At the LDA level, W$_{3}$Te$_{4}$ (space group P6$_{3}$/m) shows a ΔE$_{f}$ of 0.22 eV per atom.

At the HSE06+D3(BJ) level, WNb$_{2}$S$_{3}$Se$_{3}$ (space group P3m1) (remark: doubtful: it includes the strain energy of another functional's geometry) shows a ΔE$_{f}$ of -0.84 eV per atom.

At the PBEsol level, Hf$_{3}$Zr$_{2}$In$_{3}$ (space group Immm) shows a ΔE$_{f}$ of -0.24 eV per atom.

According to PBEsol, MgSnF$_{6}$ (space group P$\bar{3}$1c) has a ΔE$_{f}$ of -2.90 eV per atom.

At the r2SCAN+rVV10 level, HfMnO4 (space group P21/c) (remark: doubtful: it includes the strain energy of another functional's geometry) shows a ΔE$_{f}$ of -2.96 eV per atom.

At the optB88-vdW level, C$_{12}$H$_{12}$Cl$_{4}$CuN$_{2}$ (space group P$\bar{1}$) (remark: doubtful: it includes the strain energy of another functional's geometry) shows a ΔE$_{f}$ of -0.23 eV per atom.

According to HSE06, V3Ru2 (space group C2/m) has a ΔE$_{f}$ of -0.40 eV per atom.

According to LDA, TiVGe (space group I4/mmm) has a ΔE$_{f}$ of -0.63 eV per atom.

At the PET-OMAD-S (machine-learned potential) level, RbNa2Li3P2 (space group R-3m) shows a ΔE$_{f}$ of -0.42 eV per atom.

According to rev-vdW-DF2, MoTiS$_{2}$Te$_{2}$ (space group P$\bar{6}$m2) has a ΔE$_{f}$ of -0.78 eV per atom.

According to SCAN, Al$_{3}$BP$_{4}$ (space group Amm2) (remark: doubtful: it includes the strain energy of another functional's geometry) has a ΔE$_{f}$ of -0.48 eV per atom.

According to MS2, ScZr2In3 (space group Cmmm) (remark: doubtful: it includes the strain energy of another functional's geometry) has a ΔE$_{f}$ of -0.45 eV per atom.

At the HSE06 level, FeCo$_{3}$Ru$_{4}$Ni$_{6}$ (space group Pm) (remark: doubtful: the cell isn't fully relaxed) shows a ΔE$_{f}$ of 0.01 eV per atom.

At the PBEsol level, Ag$_{2}$CdGeS$_{2}$Se$_{2}$ (space group Fmm2) shows a ΔE$_{f}$ of -0.30 eV per atom.

At the LDA level, FeCoPt (space group P6$_{3}$/mmc) shows a ΔE$_{f}$ of -0.05 eV per atom.

According to HSE06, Cu2HPS4 (space group P1) (remark: doubtful: it includes the strain energy of another functional's geometry) has a ΔE$_{f}$ of -0.29 eV per atom.

According to RPA@PBEsol, Fe3Ni (space group R-3m) (remark: doubtful: it includes the strain energy of another functional's geometry) has a ΔE$_{f}$ of -0.06 eV per atom.

At the LDA level, Au$_{3}$AgIn$_{3}$Bi$_{2}$ (space group C222$_{1}$) (remark: doubtful: it includes the strain energy of another functional's geometry) shows a ΔE$_{f}$ of -0.07 eV per atom.

According to HSE06, Tl$_{2}$PbBr$_{4}$ (space group C2/m) has a ΔE$_{f}$ of -1.01 eV per atom.

At the TM level, Zr4Co7Ge6 (space group Im-3m) (remark: doubtful: it includes the strain energy of another functional's geometry) shows a ΔE$_{f}$ of -0.72 eV per atom.

According to BEEF-vdW, Ta$_{2}$As$_{2}$SO (space group P$\bar{1}$) (remark: doubtful: it includes the strain energy of another functional's geometry) has a ΔE$_{f}$ of -0.84 eV per atom.

At the PBEsol level, Li2CdSiS2Se2 (space group Fmm2) shows a ΔE$_{f}$ of -0.89 eV per atom.

At the optB86b-vdW level, NbW2MoTe8 (space group P3m1) shows a ΔE$_{f}$ of -0.19 eV per atom.

At the PBEsol level, TaWMoCo$_{5}$ (space group Amm2) shows a ΔE$_{f}$ of -0.05 eV per atom.